r2SCAN+D3(BJ)-ATM predicts that Sn2InAu [P4mm, No. 99] has a density of electronic states g(E) within roughly 0.2 eV on either side of the Fermi level of 0.401 states/eV per atom.

LDA predicts that ZrTa [P4/nmm] has a density of electronic states g(E) within roughly 0.2 eV on either side of the Fermi level of 1.335 states/eV per atom and an average vF of 3.887 10⁵ m/s.